| Compound | Case | Method | Remark | Result |
|---|---|---|---|---|
| Si(111) with all other surface sites terminated by H | reaction Br* + H* → HBr(g) (recombinative desorption) at two neighbouring top atoms (Si-Br and Si-H), lateral cell size 1.15 nm² | HSE06-D3(BJ)//r²SCAN+rVV10 | r2SCAN+rVV10 missed its lab check on barriers; its electronic state is in doubt; the products lie above the transition state; the saddle covers only part of the step | Ea 3.09 eV |
| α-cristobalite SiO2(101) at a hydroxyl coverage of 4.9 nm⁻² (one OH per silanol Si) | reaction O-SiHCl2* + NH3 → O-SiCl2(NH2)* + H2 (co-reactant's ligand exchange; following O-H* + SiHCl3 → O-SiHCl2* + HCl; the grafted Si is bonded to one O of the surface), lateral cell size 1.63 nm² | RPBE//r²SCAN+rVV10 | r2SCAN+rVV10 missed its lab check on barriers | energy barrier relative to the adsorbed reactants 1.34 eV; energy of the transition state with respect to the infinitely separated reactants 1.24 eV; reverse barrier from the adsorbed products 1.59 eV |
| clean m-ZrO2(001) | etch step NF3(g) → F (on 2 Zr) + NF2 (near the surface, with no covalent bond to it) (NF3 breaking its N-F bond), A = 1.07 nm² per surface cell | r²SCAN+rVV10 | not checked against measurements; the surface is metastable, as it has a lower form | activation barrier relative to the adsorbed state 0.15 eV; ETS relative to the separated reactants -0.33 eV; energy barrier for the back reaction 0.83 eV; effective activation energy Ea,eff (largest uphill climb from any state to a later one) 0.15 eV |
| Si3N4(0001) (β phase) covered by NH2 at 6.0 per nm² and NH at 6.0 per nm² | etch step (*N)2(*NH)Si(NH2) + HF(g) + HF(g) → (*N)2(*NH)SiF + HF(g) + NH3(g) (HF replacing NH2, with a second HF as the proton's relay), A = 1.50 nm² per surface cell | ωB97M-V//r²SCAN+rVV10 | r2SCAN+rVV10 missed its lab check on barriers; a higher saddle may lie on the way; the saddle covers only a later part of the step | activation barrier relative to the adsorbed state 1.12 eV |
| clean Ge(111)-(2×2) adatom reconstruction | reaction SbH3(g) → SbH2* + H* (dissociative adsorption; SbH2 goes to the Ge adatom and H to the Ge rest atom) at an adatom and the nearest rest atom (bare Ge and bare Ge), lateral cell area of 1.66 nm² | r²SCAN+rVV10 | this method missed its lab check on barriers; a barrierless path may exist; a lower path may exist | activation barrier relative to the adsorbed state 0.28 eV; TS energy vs. separated reactants -0.05 eV; activation energy for the back reaction 1.28 eV; maximum uphill energy along the reaction pathway, from any state to any later one 0.28 eV |
| hydroxylated monoclinic-phase HfO2 (-111), OH site density 2.3 per nm² terminal plus 2.3 per nm² bridging | reaction O-H* + Sb(NMe2)3 → O-Sb(NMe2)2* + HNMe2 (first ligand exchange), lateral cell area of 1.31 nm² | r²SCAN+rVV10 | this method missed its lab check on barriers; the barrier may be largely the molecule's release from another site | activation barrier relative to the adsorbed state 0.34 eV; TS energy vs. separated reactants -1.42 eV; reverse barrier from the adsorbed products 0.54 eV; maximum uphill energy along the full pathway through desorption, from any state to any later one 0.34 eV |
| Si0.5Ge0.5(100)-(2×1), with one Cl on each dimer atom | etch step (*Ge)SiCl3 + Cl(g) → *Ge• + SiCl4(g) (Cl• breaking the last Si-Ge back bond, from the Si side; once the site has reacted with 2 Cl2), at a site where one Si atom starts bonded to Cl at 2.07, Cl at 2.07, Cl at 2.09, Cl at 2.68, Ge at 2.55 Å, 1.22 nm² cell | HSE06-D3(BJ)//r²SCAN+rVV10 | this method missed its lab check on barriers; includes the strain of a crowded layer; one random arrangement of the alloy; semilocal DFT tends to lower or remove radicals' barriers | activation barrier relative to the adsorbed state 0.55 eV |
| hydroxylated α-Al2O3 (0001) with a bridging OH density of 15.3 nm⁻² | reaction O-H* + Ge(NMe2)4 → O-Ge(NMe2)3* + HNMe2 (first ligand exchange), lateral cell size 1.37 nm² | rev-vdW-DF2//r²SCAN+rVV10 | r2SCAN+rVV10 missed its lab check on barriers | energy barrier relative to the adsorbed reactants 1.77 eV; energy of the transition state with respect to the infinitely separated reactants 0.80 eV; reverse barrier from the adsorbed products 1.83 eV; maximum rise in energy from any state to a later one on the full reaction and desorption profile 1.77 eV |